Within SOGGA, a Mn atom occupying a Fe lattice site in FeRh3Al2 [No. 123] (substitution level 1/4) is found to have a N(E) within ~0.4 eV of EF of 0.497 states/eV per atom, a spin polarisation near the Fermi level of -43.68 %, a total spin moment per cell of 17.27 μB and a largest local spin magnetic moment μ_spin of 3.735 μB.

Within HSE06, an Y atom occupying an In lattice site in B2 PdIn (substitution level 1/16) is found to have a N(E) within ~0.4 eV of EF of 0.282 states/eV per atom.

Within r2SCAN, Cd substituting for Ag in Au3AgSn3 [R-3] (1 in 4) is found to have a N(E) within ~0.4 eV of EF of 0.344 states/eV per atom.

Within HSE06, a neutral Y vacancy (8-fold site) in CaMg5Y4 [P4/mmm] (40-atom cell) is found to have a N(E) within ~0.4 eV of EF of 0.783 states/eV per atom.